Computed values

| Compound | Space group | System | Theory | Remark | IP [eV] |
|---|---|---|---|---|---|
| Li$_{3}$AuS$_{2}$ (010) | Ibam | 16.9 Å thin film | PBE | - | 4.06 |
| ScGaO$_{3}$ (11$\bar{2}$0) | R$\bar{3}$ | 5.2 Å thin film | PBE | - | 6.52 |
| ordered PbSe$_{0.625}$S$_{0.375}$ | - | two-dimensional crystal | LDA | doubtful | 6.65 |
| InAlPSb (11$\bar{2}$0) | R3m | 8.5 Å thin film | PBEsol | - | 5.09 |
| Th2S3-type Ti$_{2}$O$_{3}$ (100) | - | 3.9 Å thin film | PBE | - | 4.51 |
| YNbO4 | P2/c | (001) surface, 7.9 Å film | PBE | - | 7.22 |
| Sc3AlN4 | I4/mmm | (100) surface, 11.0 Å film | r2SCAN | - | 3.75 |
| InGaAlP$_{3}$ (11$\bar{2}$0) | P3m1 | 4.0 Å thin film | HSE06@PBE | - | 6.17 |
| c-BN (110) | - | 5.1 Å thin film | LDA | - | 6.83 |
| MgSiO$_{3}$ | - | (001)-oriented slab, thickness ≈ 7 Å, Se substituted for the outermost O | r2SCAN | - | 5.18 |
| Mg$_{3}$ZnCd$_{2}$Te$_{6}$ (010) | Cm | 13.6 Å thin film | PBEsol+D3 | - | 5.46 |
| ordered Mg$_{0.5}$Zn$_{0.5}$Se (11$\bar{2}$0) | P3m1 | 10.4 Å thin film | revPBE+D3 | - | 5.86 |
| InGaNAs (11$\bar{2}$0) | P3m1 | 7.5 Å thin film | PBEsol | - | 5.10 |
| rock-salt PbSe (110) | Fm$\bar{3}$m | 15.4 Å thin film | PBEsol | - | 4.48 |
| K$_{3}$AuGe$_{4}$ (100) | Pmmn | 16.4 Å thin film | HSE06@PBE | - | 3.31 |
| Sn$_{3}$Ge$_{5}$S$_{3}$Se$_{5}$ | Pm | two-dimensional crystal, 2L | rev-vdW-DF2 | doubtful | 4.87 |